Relaxed structures from a DFT study of the gas-phase oxidative addition Ru(cod)(CO)2 + CH3OH → RuH(CH3O)(cod)(CO)2; cod: 1,5-cyclooctadiene

They can include metastable forms and fragments. Learned potentials proposed many of the starting structures.

A free molecule (11 C, 16 H, 3 O and 1 Ru atoms, singlet), relaxed in ωB97X-D3(BJ):
31
pbc="F F F"
Ru 1.208 0.006 0.256
C 0.743 -0.588 3.168
H 0.407 -1.631 2.969
H 0.269 -0.271 4.119
H 1.837 -0.642 3.35
O 0.392 0.304 2.156
C 0.087 1.574 -1.202
H 0.863 2.338 -1.318
C -0.603 1.54 -0.021
H -0.305 2.233 0.769
C -1.921 0.817 0.187
H -2.497 0.857 -0.75
H -2.504 1.39 0.923
C -1.813 -0.634 0.696
H -1.725 -0.615 1.788
H -2.739 -1.186 0.448
C -0.635 -1.415 0.169
H -0.273 -2.218 0.819
C -0.167 -1.391 -1.121
H 0.531 -2.183 -1.409
C -0.812 -0.607 -2.254
H -0.66 -1.169 -3.189
H -1.898 -0.594 -2.087
C -0.29 0.83 -2.465
H 0.594 0.801 -3.12
H -1.049 1.415 -3.017
C 2.273 -0.263 -1.264
O 2.981 -0.452 -2.146
C 2.465 1.143 1.073
O 3.205 1.815 1.62
H 2.036 -1.204 0.852

The reactants' complex (11 C, 16 H, 3 O and 1 Ru atoms, singlet), relaxed in ωB97X-D3(BJ):
31
pbc="F F F"
Ru 0.51 -0.372 -0.92
C -1.307 0.679 -0.473
H -2.085 0.629 -1.247
C -0.207 1.584 -0.778
H -0.291 2.098 -1.742
C 0.474 2.459 0.284
H -0.264 2.757 1.046
H 0.801 3.399 -0.186
C 1.699 1.796 0.94
H 1.882 2.213 1.948
H 2.596 2.031 0.346
C 1.601 0.288 1.03
H 2.549 -0.257 1.04
C 0.459 -0.399 1.385
H 0.569 -1.475 1.559
C -0.782 0.262 1.963
H -0.494 1.219 2.422
H -1.151 -0.365 2.791
C -1.881 0.469 0.917
H -2.525 -0.427 0.887
H -2.547 1.303 1.214
C 2.313 -0.264 -1.525
O 3.364 -0.01 -1.924
C -0.14 -0.462 -2.663
O -0.577 -0.468 -3.726
C -1.125 -3.14 -0.688
H -1.704 -2.601 0.072
H -1.536 -2.896 -1.681
H -1.2 -4.225 -0.506
O 0.228 -2.695 -0.561
H 0.771 -3.129 -1.227

A free molecule (11 C, 16 H, 3 O and 1 Ru atoms, singlet), relaxed in ωB97X-D3(BJ):
31
pbc="F F F"
Ru 0.016 -0.43 -1.154
C 2.624 0.883 -1.841
H 3.676 1.075 -1.55
H 2.643 0.41 -2.846
H 2.137 1.876 -1.975
O 2.013 0.098 -0.867
C -0.072 1.468 0.231
H 0.501 2.123 -0.429
C -1.374 1.22 -0.108
H -1.773 1.731 -0.99
C -2.391 0.515 0.765
H -3.226 0.194 0.125
H -2.824 1.25 1.469
C -1.856 -0.697 1.554
H -1.443 -0.366 2.518
H -2.709 -1.348 1.803
C -0.802 -1.541 0.853
H -1.131 -2.503 0.451
C 0.547 -1.336 0.98
H 1.22 -2.144 0.676
C 1.201 -0.213 1.748
H 1.234 -0.484 2.82
H 2.234 -0.149 1.389
C 0.539 1.171 1.589
H -0.236 1.322 2.356
H 1.305 1.935 1.781
C 0.849 -1.787 -2.147
O 1.408 -2.578 -2.749
C -1.687 -0.928 -1.769
O -2.697 -1.224 -2.224
H 0.075 0.458 -2.46
